Simulation summary

* hexagonal germanium carbide (GeC) (space group P-6m2), 2D sheet, thickness of 2 layers: rev-vdW-DF2 (remark: doubtful) ionization energy 4.73 eV
* cubic As3 Ga4 Sb1 (space group P-43m): PET-MAD-S 1.6 (machine-learned potential) transverse speed of sound in a polycrystal 2.668 km/s, elastic Debye temperature 304.0 K
* orthorhombic cesium triiodide (CsI3) (space group Pnma), (001)-oriented surface, 15.7 Å slab: MS2 (remark: doubtful: it includes the strain energy of another functional's geometry) surface energy 0.07 J/m2
* rhombohedral Mg1 Pb1 S1 Se1 (space group R3m): PET-MAD-S 1.6 (machine-learned potential) (remark: without LO-TO splitting) highest zone-center phonon frequency 230 cm-1